Calculations on NbAu3Se4 in P-43m, No. 215 with PET-OMAD-S (machine-learned potential) yield a lowest q = 0 optical phonon frequency ν_opt (minus sign if imaginary) of 31.29 1/cm.
With PBEsol, we obtain for TiZrSr2O6 in I4/m, No. 87 a lowest q = 0 optical phonon frequency ν_opt (minus sign if imaginary) of -31.99 1/cm, an average high-frequency dielectric constant of 5.387, a zero-frequency electronic refractive index (directional average) of 2.321 and a birefringence n_∥ − n_⊥ relative to the optic axis of 0.019.
Calculations on Pt4GeSi3 in Pm, No. 6 with MACE-MPA-0 (machine-learned potential) yield a lowest q = 0 optical phonon frequency ν_opt (minus sign if imaginary) of 21.75 1/cm.
Calculations on titanium disulfide (TiS2) in P-3m1, No. 164 (+3% biaxial strain in (0001), no Poisson relaxation) with GFN1-xTB (tight binding) (remark: doubtful: it relaxed to a cell whose proportions differ from the given one's by over 8%) yield a lowest q = 0 optical phonon frequency ν_opt (minus sign if imaginary) of 199.7 1/cm.
With WC, we obtain for BaCa2PbO in P4/mmm a lowest q = 0 optical phonon frequency ν_opt (minus sign if imaginary) of 49.64 1/cm.
With CHGNet 0.3.0 (machine-learned potential), we obtain for an atomically thin sheet of ZrHf2S2Se4 (in-plane uniaxial ε = +1.5%, ⊥ shortest lattice translation) a lowest q = 0 optical phonon frequency ν_opt (minus sign if imaginary) of 46.11 1/cm.
With PBEsol, we obtain for Na3VO4 in I-42m a lowest q = 0 optical phonon frequency ν_opt (minus sign if imaginary) of 131.9 1/cm, an average high-frequency dielectric constant of 2.679, a zero-frequency electronic refractive index (directional average) of 1.637 and a birefringence n_∥ − n_⊥ relative to the optic axis of -0.003.
With PBE, we obtain for PbCsIF2 in P4/mmm, No. 123 a lowest q = 0 optical phonon frequency ν_opt (minus sign if imaginary) of -144.0 1/cm.
With PET-OMat-S (machine-learned potential), we obtain for NbHfCSi in R3m, No. 160 a lowest q = 0 optical phonon frequency ν_opt (minus sign if imaginary) of 131.4 1/cm.
With PET-OMat-S (machine-learned potential), we obtain for a sheet of InScSTe2 (-1% biaxial strain in its plane) a lowest q = 0 optical phonon frequency ν_opt (minus sign if imaginary) of 18.58 1/cm.
With MACE-MPA-0 (machine-learned potential), we obtain for MoTa in Cmmm, No. 65 a lowest q = 0 optical phonon frequency ν_opt (minus sign if imaginary) of 160.0 1/cm.
With PBEsol, we obtain for MgF2 in P3121 (remark: doubtful) a lowest q = 0 optical phonon frequency ν_opt (minus sign if imaginary) of 41.68 1/cm.
With LDA, we obtain for HgZnS2 in P3m1 a lowest q = 0 optical phonon frequency ν_opt (minus sign if imaginary) of 37.51 1/cm.
With SevenNet-0 (machine-learned potential), we obtain for SnGeO4 in Cmmm, No. 65 ([010], [001] shear strain component = +1.5%) a lowest q = 0 optical phonon frequency ν_opt (minus sign if imaginary) of 132.9 1/cm.
Calculations on HgCdSSe in P3m1, No. 156 (+1.5% uniaxial deformation along [11-20], cell otherwise fixed) with PET-OMat-S (machine-learned potential) yield a lowest q = 0 optical phonon frequency ν_opt (minus sign if imaginary) of 32.05 1/cm.
With PET-OMat-S (machine-learned potential), we obtain for WSnO5 in Pmn2_1, No. 31 (remark: doubtful) a lowest q = 0 optical phonon frequency ν_opt (minus sign if imaginary) of -29.67 1/cm.
Calculations on hcp iron in P6_3/mmc, No. 194 ((10-10) in-plane biaxial strain of +1.5%) with EAM (force field) yield a lowest q = 0 optical phonon frequency ν_opt (minus sign if imaginary) of 78.14 1/cm.
With MACE-MPA-0 (machine-learned potential), we obtain for SnSrS2 in Pmm2, No. 25 a lowest q = 0 optical phonon frequency ν_opt (minus sign if imaginary) of -96.83 1/cm.
Calculations on Al4Ga3ScN8 in Cm, No. 8 with MACE-MPA-0 (machine-learned potential) yield a lowest q = 0 optical phonon frequency ν_opt (minus sign if imaginary) of 104.5 1/cm.
Calculations on LuCrO3 in Pnma (at 9 GPa) with PBEsol (remark: not the ground state) yield a lowest q = 0 optical phonon frequency ν_opt (minus sign if imaginary) of 80.70 1/cm.
Calculations on lithium nitrate (LiNO3) in R-3c, No. 167 (+2.25% axial strain in the [11-20] direction) with PBEsol yield a lowest q = 0 optical phonon frequency ν_opt (minus sign if imaginary) of 124.9 1/cm, an average high-frequency dielectric constant of 2.698 and a zero-frequency electronic refractive index (directional average) of 1.643. As measured, unstrained LiNO3 (R-3c) has a refractive index of 1.435 (at 589 nm, along c).
With PET-OMAD-S (machine-learned potential), we obtain for RuMgAs2 in R3m, No. 160 a lowest q = 0 optical phonon frequency ν_opt (minus sign if imaginary) of 19.00 1/cm.
With GFN1-xTB (tight binding), we obtain for CuPt-ordered Ga2PAs (using the Al2PAs cell parameters) a lowest q = 0 optical phonon frequency ν_opt (minus sign if imaginary) of 50.11 1/cm.
With r2SCAN, we obtain for cesium iodide (CsI) in Fm-3m, No. 225 (+3% biaxial strain in (001), no Poisson relaxation) a lowest q = 0 optical phonon frequency ν_opt (minus sign if imaginary) of 48.21 1/cm.